According to GGA-PBEsol, the band of the O-H stretch of hydrogen-bonded OH bonded to Si (the highest in wavenumber of 3 such; one mode per cell) at the reacting site before the step O-H* + SiMe3Cl → O-SiMe3* + HCl on a-SiO2 surface at a coverage of 4.1 OH/nm² (1.5 nm² cell) (remark: not checked against measurements; one small patch, and a learned potential made the glass; rough, from few k-points) has an infrared intensity (per cell, summed over both in-plane directions) of 950 km/mol.
According to GGA-PBEsol, the band of the Si-H stretch of SiH bonded to Ge and two Si (one mode per cell) at the reacting site after the step H* + H* → H2(g) (with one atom from each of two neighbouring top atoms that aren't dimerised (SiH-H and GeH-H); each site atom also has an outer H) on H-terminated Si(001)-(2×1) (2.4 nm² cell) (remark: not checked against measurements; the product may have lower forms) has an infrared intensity (per cell, field normal to the surface) of 14 km/mol.